Task: estimate the PBEsol result for polar orthorhombic (space group No. 29) ZrO<sub>2</sub> co-substituted with La (12.5% of cation sites) and Ce (6.25% of cation sites) plus compensating O-site vacancies (3.12% of O sites) (stress-free, one quasi-random Zr26La4Ce2O62 cell, single domain, axis 1 the long one and 3 along the polarization as counted from fluorite) (remark: not checked against measurements; the polar phase is strongly distorted).
Answer: piezoelectric modulus e<sub>33</sub> -0.61 C/m2, piezoelectric modulus e<sub>31</sub> -0.11 C/m2, piezoelectric modulus e<sub>32</sub> -0.63 C/m2, piezoelectric modulus e<sub>15</sub> 0.26 C/m2 and piezoelectric modulus e<sub>24</sub> 0.60 C/m2

Task: estimate the r2SCAN result for wurtzite ZnO with Be on 25% of the cation sites ((0001) film at +2% biaxial strain, one quasi-random Zn36Be12O48 cell, single domain) (remark: not checked against measurements).
Answer: piezoelectric modulus e<sub>33</sub> 1.47 C/m2, piezoelectric modulus e<sub>31</sub> -0.38 C/m2, piezoelectric modulus e<sub>15</sub> -0.29 C/m2 and e<sub>31</sub>,eff of a substrate-clamped thin film -1.10 C/m2